Task: estimate the CCSD(T)//PBE0-D3(BJ) result for the gas-phase reaction P(NMe2)3 + H2O → P(NMe2)2(OH) + HNMe2 (remark: not checked against measurements; the barrier from the reactants' complex may be much higher).
Answer: activation enthalpy at 298 K (one step, from separated reactants) 124.1 kJ/mol